Relaxed structures from a DFT study of the reaction N-H* + Sn(iPr)(NMe2)3 → N-Sn(iPr)(NMe2)2* + HNMe2 (first ligand exchange) on β-Si3N4(0001) with 6.0 NH2 and 6.0 NH per nm²

They can include metastable forms, forms that only their symmetry keeps from distorting, and reference structures, such as a clean host or a free molecule. Many lattices were held, and may come from another functional. Learned potentials proposed many of the starting structures, and made any amorphous part.

A slab (9 C, 70 H, 72 N, 45 Si and 1 Sn atoms), relaxed in r2SCAN+rVV10 with the first 60 atoms held:
197
Lattice="13.1581 0 0 -6.5791 11.3953 0 0 0 30" pbc="T T F"
H 10.907 0.976 6
H 6.859 1.361 6
H 1.971 1.461 6
H 4.328 4.775 6
H 0.28 5.159 6
H 8.55 5.26 6
H -2.251 8.573 6
H 6.859 8.958 6
H 1.971 9.058 6
H 4.546 1.866 6.36
H -0.657 2.727 6.36
H 9.268 3.005 6.359
H -2.033 5.664 6.36
H 5.922 6.525 6.36
H 2.69 6.803 6.359
H 4.546 9.463 6.36
H -0.657 10.323 6.36
H -3.89 10.602 6.359
N 8.772 0 7.197
Si 10.487 0.212 7.197
Si 7.731 1.378 7.197
Si 1.52 2.207 7.197
N -0.203 2.392 7.197
N 4.609 2.426 7.197
N 8.752 2.779 7.197
N 2.193 3.798 7.197
Si 3.908 4.011 7.197
Si 1.152 5.177 7.197
Si 8.099 6.006 7.197
N -1.97 6.225 7.197
N 6.376 6.19 7.197
N 2.173 6.577 7.197
N -4.386 7.597 7.197
Si -2.672 7.809 7.197
Si 7.731 8.975 7.197
Si 1.52 9.804 7.197
N -0.203 9.989 7.197
N 4.609 10.023 7.197
N -4.406 10.375 7.197
N 4.386 0 8.649
N 10.985 1.02 8.649
N 1.97 1.372 8.649
N 6.782 1.406 8.649
Si 5.059 1.591 8.649
Si -1.152 2.42 8.649
Si 9.251 3.586 8.649
N -2.193 3.798 8.649
N 4.406 4.818 8.649
N 0.203 5.205 8.649
N 8.549 5.171 8.649
Si -1.52 5.39 8.649
Si 5.427 6.218 8.649
Si 2.672 7.384 8.649
N 4.386 7.597 8.649
N -2.173 8.617 8.649
N 1.97 8.969 8.649
N 6.782 9.003 8.649
Si 5.059 9.188 8.649
Si -1.152 10.017 8.649
Si -3.908 11.183 8.649
N 8.772 -0.001 10.13
Si 10.494 0.199 10.103
Si 7.739 1.389 10.1
Si 1.505 2.208 10.102
N -0.219 2.39 10.094
N 4.617 2.414 10.095
N 8.759 2.792 10.094
N 2.193 3.798 10.132
Si 3.914 3.999 10.102
Si 1.159 5.189 10.101
Si 8.085 6.006 10.102
N -1.962 6.211 10.095
N 6.36 6.19 10.095
N 2.181 6.59 10.094
N -4.386 7.597 10.132
Si -2.664 7.797 10.102
Si 7.738 8.987 10.101
Si 1.505 9.804 10.102
N -0.219 9.99 10.093
N 4.619 10.009 10.095
N -4.398 10.389 10.094
N 4.387 0.001 11.646
N 10.992 0.998 11.557
N 1.953 1.375 11.556
N 6.795 1.42 11.554
Si 5.076 1.588 11.555
Si -1.164 2.404 11.556
Si 9.247 3.6 11.555
N 10.965 3.796 11.647
N 4.414 4.8 11.557
N 0.215 5.215 11.555
N 8.531 5.173 11.556
Si -1.504 5.382 11.555
Si 5.416 6.208 11.556
Si 2.666 7.402 11.555
N 4.386 7.598 11.649
N -2.166 8.599 11.557
N 1.947 8.973 11.556
N 6.796 9.019 11.557
Si 5.075 9.186 11.558
Si -1.162 10.007 11.555
Si -3.91 11.199 11.555
N -0.155 2.425 12.934
N 4.563 2.451 12.939
N 8.758 2.723 12.937
N -2.017 6.246 12.937
N 6.423 6.224 12.938
N 2.18 6.511 12.929
N -0.159 10.024 12.936
N 4.561 10.047 12.942
N -4.397 10.321 12.938
Si 10.477 0.228 13.027
Si 7.727 1.36 13.011
Si 1.537 2.207 13.018
Si 3.898 4.025 13.019
Si 1.146 5.156 13.015
Si 8.117 6.008 13.017
Si -2.677 7.82 13.018
Si 7.73 8.96 13.016
Si 1.536 9.804 13.026
N 2.195 3.795 13.185
N -4.382 7.596 13.183
N 2.193 11.394 13.184
H 4.142 1.817 13.62
H 9.53 2.654 13.604
H -0.496 3.103 13.617
H -2.441 5.613 13.617
H 2.936 6.47 13.613
H 6.089 6.912 13.615
H 4.118 9.411 13.607
H -3.636 10.272 13.617
H -0.5 10.705 13.616
N 10.918 1.138 14.416
N 6.723 1.304 14.421
N 2.091 1.373 14.429
N 4.342 4.929 14.426
N 0.144 5.094 14.424
N 8.674 5.167 14.424
N -2.229 8.718 14.427
N 2.081 8.942 14.402
N 6.724 8.897 14.42
H 1.78 0.417 14.549
H 11.896 1.36 14.54
H 6.065 2.064 14.541
H 8.367 4.208 14.528
H 5.324 5.142 14.545
H -0.528 5.841 14.542
H 1.778 7.982 14.496
H -1.245 8.924 14.544
H 6.046 9.642 14.518
H 10.451 0.92 15.294
H 7.254 1.135 15.266
H 1.995 1.905 15.284
H 3.926 4.594 15.286
H 0.647 4.908 15.283
H 8.571 5.686 15.287
H -2.638 8.373 15.286
H 7.22 8.728 15.286
H 2.162 9.408 15.302
H 4.376 8.612 15.947
H 0.077 10.483 16.05
H 9.709 3.038 16.305
H 4.579 10.335 16.273
C 4.335 9.375 16.737
H 8.175 2.335 16.831
H 2.493 7.409 16.94
H -1.451 10.397 16.919
H 11.831 1.981 17.021
C -0.367 10.271 17.025
C 9.218 2.49 17.123
H -0.177 9.217 17.249
N 9.895 1.222 17.345
N 3.004 9.414 17.312
H 5.124 9.13 17.473
C 11.263 1.439 17.793
C 2.58 8.11 17.785
H 6.514 0.83 17.867
H 11.772 0.487 17.97
H 9.226 3.146 18.012
C 0.156 11.184 18.132
H 1.603 8.167 18.275
Sn 2.324 11.073 18.278
H 3.285 7.66 18.506
H 11.324 2.034 18.721
H -1.579 10.939 19.398
C -0.488 10.861 19.478
H 4.287 9.339 19.796
H -0.254 9.84 19.796
N 2.943 10.891 20.228
H 6.418 0.135 20.277
H 5.071 10.795 20.447
C 4.165 10.163 20.502
H 8.453 1.192 20.868
C 9.361 0.632 21.111
H 10.209 1.339 21.071
H 4.137 9.732 21.515
H 9.269 0.3 22.157

A slab (45 H, 69 N and 45 Si atoms), relaxed in r2SCAN+rVV10 with the first 60 atoms held:
159
Lattice="13.1581 0 0 -6.5791 11.3953 0 0 0 30" pbc="T T F"
H 10.907 0.976 6
H 6.859 1.361 6
H 1.971 1.461 6
H 4.328 4.775 6
H 0.28 5.159 6
H 8.55 5.26 6
H -2.251 8.573 6
H 6.859 8.958 6
H 1.971 9.058 6
H 4.546 1.866 6.36
H -0.657 2.727 6.36
H 9.268 3.005 6.359
H -2.033 5.664 6.36
H 5.922 6.525 6.36
H 2.69 6.803 6.359
H 4.546 9.463 6.36
H -0.657 10.323 6.36
H -3.89 10.602 6.359
N 8.772 0 7.197
Si 10.487 0.212 7.197
Si 7.731 1.378 7.197
Si 1.52 2.207 7.197
N -0.203 2.392 7.197
N 4.609 2.426 7.197
N 8.752 2.779 7.197
N 2.193 3.798 7.197
Si 3.908 4.011 7.197
Si 1.152 5.177 7.197
Si 8.099 6.006 7.197
N -1.97 6.225 7.197
N 6.376 6.19 7.197
N 2.173 6.577 7.197
N -4.386 7.597 7.197
Si -2.672 7.809 7.197
Si 7.731 8.975 7.197
Si 1.52 9.804 7.197
N -0.203 9.989 7.197
N 4.609 10.023 7.197
N -4.406 10.375 7.197
N 4.386 0 8.649
N 10.985 1.02 8.649
N 1.97 1.372 8.649
N 6.782 1.406 8.649
Si 5.059 1.591 8.649
Si -1.152 2.42 8.649
Si 9.251 3.586 8.649
N -2.193 3.798 8.649
N 4.406 4.818 8.649
N 0.203 5.205 8.649
N 8.549 5.171 8.649
Si -1.52 5.39 8.649
Si 5.427 6.218 8.649
Si 2.672 7.384 8.649
N 4.386 7.597 8.649
N -2.173 8.617 8.649
N 1.97 8.969 8.649
N 6.782 9.003 8.649
Si 5.059 9.188 8.649
Si -1.152 10.017 8.649
Si -3.908 11.183 8.649
N 8.772 0 10.131
Si 10.493 0.2 10.102
Si 7.738 1.39 10.101
Si 1.505 2.208 10.101
N -0.219 2.391 10.094
N 4.617 2.413 10.094
N 8.76 2.792 10.094
N 2.193 3.798 10.13
Si 3.914 3.998 10.101
Si 1.159 5.189 10.101
Si 8.085 6.006 10.102
N -1.962 6.212 10.094
N 6.36 6.19 10.094
N 2.181 6.59 10.094
N -4.386 7.597 10.132
Si -2.665 7.797 10.102
Si 7.738 8.988 10.102
Si 1.506 9.805 10.102
N -0.219 9.989 10.094
N 4.618 10.01 10.095
N -4.399 10.39 10.094
N 4.386 0 11.647
N 10.991 1.001 11.556
N 1.951 1.376 11.556
N 6.794 1.419 11.556
Si 5.075 1.587 11.555
Si -1.163 2.408 11.556
Si 9.246 3.601 11.556
N -2.193 3.798 11.647
N 4.411 4.801 11.556
N 0.215 5.219 11.555
N 8.531 5.174 11.556
Si -1.505 5.385 11.555
Si 5.416 6.206 11.555
Si 2.668 7.4 11.555
N 4.386 7.596 11.647
N -2.167 8.6 11.556
N 1.951 8.972 11.555
N 6.795 9.017 11.556
Si 5.075 9.184 11.556
Si -1.163 10.006 11.555
Si -3.912 11.198 11.556
N -0.158 2.423 12.938
N 4.561 2.451 12.937
N 8.755 2.724 12.937
N -2.018 6.249 12.937
N 6.422 6.219 12.937
N 2.177 6.522 12.937
N -0.159 10.019 12.938
N 4.559 10.047 12.937
N -4.403 10.321 12.938
Si 10.475 0.226 13.018
Si 7.724 1.363 13.018
Si 1.537 2.21 13.017
Si 3.898 4.024 13.017
Si 1.145 5.162 13.017
Si 8.116 6.007 13.018
Si -2.681 7.823 13.017
Si 7.724 8.959 13.018
Si 1.536 9.806 13.017
N 8.771 -0.001 13.181
N 2.193 3.799 13.18
N -4.386 7.596 13.181
H 4.137 1.818 13.617
H 9.515 2.673 13.617
H -0.492 3.111 13.615
H -2.442 5.616 13.617
H 2.938 6.47 13.616
H 6.085 6.901 13.618
H 4.134 9.413 13.616
H -3.642 10.27 13.617
H -0.494 10.703 13.617
N 10.919 1.132 14.421
N 6.72 1.294 14.424
N 2.1 1.376 14.422
N 4.339 4.927 14.424
N 0.142 5.092 14.422
N 8.678 5.174 14.424
N -2.24 8.725 14.424
N 6.719 8.889 14.422
N 2.097 8.97 14.422
H 1.792 0.421 14.548
H 11.9 1.351 14.534
H 6.049 2.039 14.55
H 1.793 8.013 14.543
H -1.259 8.936 14.55
H 6.044 9.633 14.542
H 8.371 4.22 14.554
H 5.32 5.136 14.551
H -0.531 5.836 14.55
H 10.51 0.796 15.283
H 7.216 1.09 15.282
H 2.028 1.906 15.281
H 3.914 4.601 15.281
H 0.638 4.888 15.28
H 8.61 5.707 15.281
H -2.662 8.394 15.282
H 7.217 8.697 15.282
H 2.02 9.497 15.282

A slab (7 C, 63 H, 71 N, 45 Si and 1 Sn atoms), relaxed in r2SCAN+rVV10 with the first 60 atoms held:
187
Lattice="13.1581 0 0 -6.5791 11.3953 0 0 0 30" pbc="T T F"
H 10.907 0.976 6
H 6.859 1.361 6
H 1.971 1.461 6
H 4.328 4.775 6
H 0.28 5.159 6
H 8.55 5.26 6
H -2.251 8.573 6
H 6.859 8.958 6
H 1.971 9.058 6
H 4.546 1.866 6.36
H -0.657 2.727 6.36
H 9.269 3.005 6.359
H -2.033 5.664 6.36
H 5.922 6.525 6.36
H 2.689 6.803 6.359
H 4.546 9.463 6.36
H -0.657 10.323 6.36
H -3.89 10.602 6.359
N 8.772 0 7.197
Si 10.487 0.212 7.197
Si 7.731 1.379 7.197
Si 1.52 2.207 7.197
N -0.203 2.392 7.197
N 4.609 2.426 7.197
N 8.752 2.779 7.197
N 2.193 3.798 7.197
Si 3.908 4.011 7.197
Si 1.152 5.177 7.197
Si 8.099 6.006 7.197
N -1.97 6.225 7.197
N 6.376 6.191 7.197
N 2.173 6.577 7.197
N -4.386 7.597 7.197
Si -2.672 7.809 7.197
Si 7.731 8.975 7.197
Si 1.52 9.804 7.197
N -0.203 9.989 7.197
N 4.609 10.023 7.197
N -4.406 10.375 7.197
N 4.386 0 8.649
N 10.985 1.02 8.649
N 1.97 1.372 8.649
N 6.783 1.406 8.649
Si 5.059 1.591 8.649
Si -1.152 2.42 8.649
Si 9.251 3.586 8.649
N -2.193 3.799 8.649
N 4.406 4.818 8.649
N 0.203 5.205 8.649
N 8.549 5.171 8.649
Si -1.52 5.389 8.649
Si 5.427 6.218 8.649
Si 2.672 7.384 8.649
N 4.386 7.597 8.649
N -2.173 8.617 8.649
N 1.97 8.969 8.649
N 6.782 9.003 8.649
Si 5.059 9.188 8.649
Si -1.152 10.017 8.649
Si -3.908 11.183 8.649
Si 10.493 0.2 10.103
Si 7.739 1.389 10.1
Si 1.505 2.209 10.101
N -0.219 2.392 10.094
N 4.617 2.414 10.093
N 8.761 2.791 10.094
N 2.193 3.799 10.131
Si 3.914 3.999 10.101
Si 1.159 5.19 10.102
Si 8.085 6.005 10.102
N -1.961 6.211 10.094
N 6.36 6.19 10.094
N 2.182 6.592 10.095
N -4.386 7.596 10.131
Si -2.665 7.796 10.099
Si 7.738 8.987 10.101
Si 1.506 9.803 10.106
N -0.218 9.989 10.093
N 4.616 10.008 10.095
N -4.4 10.389 10.093
N 2.193 11.393 10.131
N 4.384 0.001 11.641
N 10.992 1 11.556
N 1.951 1.377 11.555
N 6.794 1.422 11.554
Si 5.075 1.586 11.552
Si -1.162 2.405 11.557
Si 9.25 3.601 11.555
N -2.19 3.798 11.645
N 4.415 4.797 11.556
N 0.218 5.223 11.558
N 8.53 5.172 11.555
Si -1.503 5.384 11.555
Si 5.417 6.205 11.555
Si 2.668 7.401 11.556
N 4.387 7.596 11.648
N -2.167 8.599 11.55
N 1.943 8.969 11.566
N 6.794 9.019 11.555
Si 5.073 9.185 11.557
Si -1.166 10.008 11.551
Si -3.913 11.2 11.553
N -0.155 2.423 12.937
N 4.564 2.443 12.939
N 8.763 2.725 12.937
N -2.019 6.249 12.935
N 6.422 6.221 12.938
N 2.195 6.512 12.941
N -0.166 10.036 12.935
N 4.553 10.046 12.939
N -4.4 10.321 12.934
Si 10.477 0.232 13.026
Si 7.729 1.367 13.011
Si 1.537 2.208 13.018
Si 3.903 4.016 13.017
Si 1.148 5.157 13.02
Si 8.116 6.005 13.017
Si -2.687 7.82 13.006
Si 7.727 8.961 13.014
Si 1.529 9.811 13.034
N 8.769 0.001 13.175
N 2.198 3.796 13.181
N 8.77 7.595 13.175
H 4.132 1.81 13.615
H 9.527 2.655 13.614
H -0.5 3.091 13.627
H -2.445 5.617 13.615
H 2.986 6.415 13.582
H 6.086 6.904 13.618
H 4.147 9.415 13.629
H -3.64 10.272 13.613
H -0.504 10.729 13.603
H 1.801 7.955 14.342
N 10.893 1.131 14.432
N 6.74 1.313 14.434
N 2.107 1.373 14.422
N 4.349 4.921 14.419
N 0.147 5.102 14.426
N 8.683 5.178 14.423
N -2.241 8.73 14.405
N 6.726 8.905 14.423
H 1.788 0.422 14.549
H 6.062 2.06 14.529
H 5.33 5.135 14.544
H -0.531 5.845 14.534
H -1.253 8.925 14.504
N 2.008 8.95 14.452
H 6.078 9.674 14.535
H 11.873 1.343 14.566
H 8.399 4.216 14.551
H 10.475 0.706 15.265
H 7.307 1.238 15.272
H 2.026 1.907 15.279
H 3.924 4.602 15.281
H 0.651 4.939 15.29
H 8.619 5.707 15.283
H -2.636 8.384 15.269
H 7.233 8.728 15.282
H 2.782 6.732 15.85
H -0.797 10.526 15.949
H 4.519 9.333 16.086
Sn 1.658 9.566 16.358
H 5.336 10.771 16.723
N 3.231 10.844 16.79
C 2.809 6.785 16.941
H -1.016 8.156 16.911
C 4.477 10.097 16.87
C -0.348 10.251 16.909
H 3.87 6.894 17.236
H 2.469 5.808 17.329
H 6.597 0.964 17.379
N 1.967 7.847 17.434
C -1.108 9.068 17.507
H -2.174 9.318 17.591
C 6.167 0.067 17.831
H 8.803 1.008 17.784
H 10.565 1.114 17.816
H 4.619 9.59 17.841
C 9.716 0.415 17.869
H 5.118 0.296 18.062
H -0.747 8.827 18.511
H 0.099 11.287 18.782
C 2.056 7.988 18.871
H 3.158 11.357 18.877
H 3.092 8.138 19.228
H 1.465 8.842 19.221
H 1.668 7.092 19.382

A slab (7 C, 63 H, 71 N, 45 Si and 1 Sn atoms), relaxed in r2SCAN+rVV10 with the first 60 atoms held:
187
Lattice="13.1581 0 0 -6.5791 11.3953 0 0 0 30" pbc="T T F"
H 10.907 0.976 6
H 6.859 1.361 6
H 1.971 1.461 6
H 4.328 4.775 6
H 0.28 5.159 6
H 8.55 5.26 6
H -2.251 8.573 6
H 6.859 8.958 6
H 1.971 9.058 6
H 4.546 1.866 6.36
H -0.657 2.727 6.36
H 9.269 3.005 6.359
H -2.033 5.664 6.36
H 5.922 6.525 6.36
H 2.689 6.803 6.359
H 4.546 9.463 6.36
H -0.657 10.323 6.36
H -3.89 10.602 6.359
N 8.772 0 7.197
Si 10.487 0.212 7.197
Si 7.731 1.379 7.197
Si 1.52 2.207 7.197
N -0.203 2.392 7.197
N 4.609 2.426 7.197
N 8.752 2.779 7.197
N 2.193 3.798 7.197
Si 3.908 4.011 7.197
Si 1.152 5.177 7.197
Si 8.099 6.006 7.197
N -1.97 6.225 7.197
N 6.376 6.191 7.197
N 2.173 6.577 7.197
N -4.386 7.597 7.197
Si -2.672 7.809 7.197
Si 7.731 8.975 7.197
Si 1.52 9.804 7.197
N -0.203 9.989 7.197
N 4.609 10.023 7.197
N -4.406 10.375 7.197
N 4.386 0 8.649
N 10.985 1.02 8.649
N 1.97 1.372 8.649
N 6.783 1.406 8.649
Si 5.059 1.591 8.649
Si -1.152 2.42 8.649
Si 9.251 3.586 8.649
N -2.193 3.799 8.649
N 4.406 4.818 8.649
N 0.203 5.205 8.649
N 8.549 5.171 8.649
Si -1.52 5.389 8.649
Si 5.427 6.218 8.649
Si 2.672 7.384 8.649
N 4.386 7.597 8.649
N -2.173 8.617 8.649
N 1.97 8.969 8.649
N 6.782 9.003 8.649
Si 5.059 9.188 8.649
Si -1.152 10.017 8.649
Si -3.908 11.183 8.649
N 8.775 0 10.129
Si 10.497 0.201 10.109
Si 7.74 1.388 10.099
Si 1.504 2.208 10.1
N -0.222 2.391 10.097
N 4.616 2.414 10.092
N 8.763 2.791 10.094
N 2.192 3.798 10.13
Si 3.913 3.999 10.101
Si 1.159 5.189 10.1
Si 8.086 6.006 10.1
N -1.962 6.21 10.095
N 6.361 6.19 10.093
N 2.182 6.589 10.093
N -4.386 7.596 10.129
Si -2.665 7.797 10.101
Si 7.739 8.987 10.101
Si 1.507 9.806 10.101
N -0.218 9.989 10.093
N 4.621 10.011 10.095
N -4.399 10.389 10.093
N 6.795 1.418 11.546
N 4.386 0.003 11.642
N 10.996 0.994 11.574
N 1.949 1.376 11.554
Si 5.078 1.589 11.552
Si -1.163 2.403 11.561
Si 9.244 3.597 11.558
N 4.412 4.803 11.554
N 0.217 5.22 11.556
N 8.531 5.171 11.555
Si -1.504 5.384 11.557
Si 5.417 6.208 11.553
Si 2.671 7.402 11.552
N 4.389 7.598 11.643
N -2.167 8.6 11.554
N 1.951 8.97 11.553
N 6.797 9.018 11.555
Si 5.078 9.185 11.556
Si -1.165 10.008 11.553
Si -3.91 11.2 11.553
N 10.965 3.795 11.657
N -0.15 2.437 12.947
N 4.568 2.456 12.932
N 8.747 2.717 12.939
N -2.019 6.25 12.938
N 6.421 6.224 12.936
N 2.184 6.529 12.937
N -0.165 10.016 12.935
N 4.556 10.038 12.941
N -4.399 10.322 12.933
Si 10.466 0.213 13.044
Si 7.711 1.351 13.016
Si 1.55 2.211 13.017
Si 3.905 4.026 13.017
Si 1.156 5.17 13.012
Si 8.115 6.012 13.012
Si -2.68 7.826 13.017
Si 7.729 8.963 13.016
Si 1.527 9.802 13.013
N 2.198 3.803 13.181
N -4.384 7.596 13.177
N 2.186 11.387 13.168
H 4.164 1.82 13.621
H 9.507 2.665 13.617
H -0.452 3.182 13.581
H -2.452 5.619 13.614
H 2.944 6.478 13.617
H 6.085 6.91 13.614
H 4.148 9.394 13.618
H -3.643 10.28 13.618
H -0.488 10.715 13.608
H 11.92 1.43 14.302
N 10.968 1.083 14.447
N 6.717 1.243 14.414
N 2.126 1.372 14.41
N 4.342 4.93 14.424
N 0.146 5.105 14.413
N 8.671 5.167 14.416
N -2.241 8.725 14.425
N 6.736 8.898 14.426
N 2.068 8.978 14.435
H 8.342 4.215 14.52
H -0.53 5.849 14.527
H -1.264 8.956 14.548
H 1.802 0.426 14.56
H 6.068 1.995 14.595
H 5.323 5.14 14.554
H 1.755 8.022 14.55
H 6.1 9.67 14.579
H 7.267 0.989 15.237
H 2.114 1.907 15.267
H 3.914 4.604 15.281
H 0.633 4.908 15.278
H 8.583 5.689 15.279
H -2.662 8.398 15.285
H 7.246 8.685 15.274
H 1.898 9.519 15.276
H -2.064 4.045 15.717
H 4.249 9.291 15.842
H 0.142 2.606 15.981
Sn 10.611 0.962 16.436
H 8.225 2.941 16.471
N 8.57 0.897 16.841
C -2.097 3.997 16.81
C 4.556 9.347 16.888
H 5.422 8.678 17.016
C -0.053 2.547 17.057
H 10.03 4.172 17.123
C 7.994 2.179 17.222
H -1.492 4.834 17.185
H 6.899 2.097 17.274
C 11.61 2.674 17.336
N 4.9 10.698 17.274
H 0.367 1.603 17.417
H 0.5 3.369 17.534
H 3.737 8.92 17.497
H 2.047 10.298 17.521
H 0.5 11.129 17.752
C 1.592 11.256 17.782
H 8.338 2.548 18.206
H 11.431 2.608 18.416
C 5.214 10.774 18.686
H 8.443 0.083 18.83
H 6.076 10.13 18.92
H 12.062 0.398 18.979
H 4.383 10.444 19.337

A slab (7 C, 63 H, 71 N, 45 Si and 1 Sn atoms), relaxed in r2SCAN+rVV10 with the first 60 atoms held:
187
Lattice="13.1581 0 0 -6.5791 11.3953 0 0 0 30" pbc="T T F"
H 10.907 0.976 6
H 6.859 1.361 6
H 1.971 1.461 6
H 4.328 4.775 6
H 0.28 5.159 6
H 8.55 5.26 6
H -2.251 8.573 6
H 6.859 8.958 6
H 1.971 9.058 6
H 4.546 1.866 6.36
H -0.657 2.727 6.36
H 9.269 3.005 6.359
H -2.033 5.664 6.36
H 5.922 6.525 6.36
H 2.689 6.803 6.359
H 4.546 9.463 6.36
H -0.657 10.323 6.36
H -3.89 10.602 6.359
N 8.772 0 7.197
Si 10.487 0.212 7.197
Si 7.731 1.379 7.197
Si 1.52 2.207 7.197
N -0.203 2.392 7.197
N 4.609 2.426 7.197
N 8.752 2.779 7.197
N 2.193 3.798 7.197
Si 3.908 4.011 7.197
Si 1.152 5.177 7.197
Si 8.099 6.006 7.197
N -1.97 6.225 7.197
N 6.376 6.191 7.197
N 2.173 6.577 7.197
N -4.386 7.597 7.197
Si -2.672 7.809 7.197
Si 7.731 8.975 7.197
Si 1.52 9.804 7.197
N -0.203 9.989 7.197
N 4.609 10.023 7.197
N -4.406 10.375 7.197
N 4.386 0 8.649
N 10.985 1.02 8.649
N 1.97 1.372 8.649
N 6.783 1.406 8.649
Si 5.059 1.591 8.649
Si -1.152 2.42 8.649
Si 9.251 3.586 8.649
N -2.193 3.799 8.649
N 4.406 4.818 8.649
N 0.203 5.205 8.649
N 8.549 5.171 8.649
Si -1.52 5.389 8.649
Si 5.427 6.218 8.649
Si 2.672 7.384 8.649
N 4.386 7.597 8.649
N -2.173 8.617 8.649
N 1.97 8.969 8.649
N 6.782 9.003 8.649
Si 5.059 9.188 8.649
Si -1.152 10.017 8.649
Si -3.908 11.183 8.649
N 8.775 0 10.125
Si 10.496 0.2 10.105
Si 7.74 1.388 10.099
Si 1.505 2.209 10.101
N -0.22 2.393 10.094
N 4.616 2.414 10.094
N 8.761 2.791 10.095
N 2.192 3.799 10.131
Si 3.914 3.999 10.102
Si 1.16 5.19 10.1
Si 8.085 6.006 10.101
N -1.961 6.211 10.094
N 6.361 6.189 10.094
N 2.184 6.589 10.094
N -4.386 7.596 10.128
Si -2.666 7.797 10.1
Si 7.738 8.987 10.102
Si 1.507 9.806 10.1
N -0.218 9.989 10.092
N 4.62 10.009 10.097
N -4.4 10.391 10.095
N 6.794 1.417 11.548
N 4.383 0.003 11.645
N 10.996 0.998 11.563
N 1.948 1.378 11.558
Si 5.077 1.588 11.555
Si -1.166 2.408 11.554
Si 9.242 3.598 11.558
N 4.412 4.802 11.556
N 0.218 5.222 11.556
N 8.531 5.172 11.555
Si -1.504 5.387 11.556
Si 5.419 6.206 11.555
Si 2.673 7.401 11.553
N 4.39 7.596 11.647
N -2.17 8.601 11.552
N 1.953 8.969 11.551
N 6.797 9.015 11.556
Si 5.078 9.185 11.561
Si -1.167 10.008 11.551
Si -3.914 11.2 11.556
N 10.963 3.799 11.653
N -0.154 2.452 12.938
N 4.572 2.456 12.939
N 8.742 2.721 12.941
N 6.423 6.217 12.939
N -2.015 6.252 12.939
N 2.18 6.535 12.942
N -0.165 10.014 12.93
N 4.568 10.045 12.945
N -4.409 10.328 12.939
Si 10.47 0.217 13.032
Si 7.717 1.35 13.013
Si 1.542 2.216 13.019
Si 3.905 4.026 13.02
Si 1.156 5.172 13.013
Si 8.118 6.01 13.014
Si -2.681 7.827 13.015
Si 7.724 8.963 13.02
Si 1.529 9.803 13.007
N 2.19 11.386 13.15
N 2.199 3.805 13.183
N -4.384 7.597 13.173
H 4.18 1.822 13.635
H 9.503 2.66 13.62
H -0.452 3.2 13.57
H -2.449 5.621 13.614
H 2.936 6.49 13.626
H 6.087 6.905 13.614
H -3.652 10.282 13.623
H -0.491 10.709 13.605
H 4.206 9.41 13.656
H 11.892 1.498 14.241
N 10.952 1.124 14.414
N 6.736 1.226 14.423
N 2.084 1.379 14.43
N 4.342 4.933 14.427
N 0.147 5.097 14.415
N 8.684 5.17 14.419
N -2.245 8.732 14.421
N 6.751 8.866 14.44
H 8.36 4.218 14.534
H -0.531 5.838 14.539
H -1.267 8.957 14.548
N 2.044 9 14.454
H 1.769 0.426 14.56
H 5.324 5.138 14.556
H 1.711 8.051 14.576
H 6.104 1.98 14.651
H 6.143 9.63 14.713
H 7.267 0.899 15.226
H 7.274 8.539 15.243
H 2.024 1.914 15.286
H 3.914 4.605 15.283
H 0.637 4.893 15.276
H 8.612 5.696 15.281
H -2.674 8.416 15.28
H 1.82 9.568 15.267
H -1.816 3.773 15.812
H 3.748 8.959 16.193
Sn 10.828 0.689 16.389
H 8.502 2.605 16.424
H 5.289 8.241 16.633
N 5.213 10.327 16.833
N 8.82 0.576 16.907
C -1.804 3.681 16.901
C 4.572 9.031 16.907
H -0.244 2.213 17.034
C 8.265 1.889 17.218
H 7.169 1.827 17.286
H 10.341 3.866 17.268
H -1.17 4.488 17.293
C -1.283 2.327 17.376
H 7.127 9.634 17.351
H -6.274 11.365 17.591
H 2.279 10.029 17.726
C 6.392 10.391 17.67
H 4.196 8.79 17.918
C 1.882 11.02 17.949
H 0.786 10.937 18.008
H 8.621 2.305 18.178
H 6.182 10.201 18.738
C 11.826 2.202 18.895
H 2.236 11.307 18.957
H 12.229 1.251 19.254
H 10.799 2.286 19.265
H -0.756 3.006 19.371
